First-principles data

When Ca6Au5In in Cmmm, no. 65 is calculated with DFT (r2SCAN), the reflectance (450 nm) is 38 %, the reflectance (550 nm) is 55 %, the reflectance (633 nm) is 73 % and the reflectance (650 nm) is 75 %.
When LaRhIn2 in Cmcm, no. 63 is calculated with DFT (r2SCAN), the reflectance (450 nm) is 51 %, the reflectance (550 nm) is 51 %, the reflectance (633 nm) is 51 % and the reflectance (650 nm) is 51 %.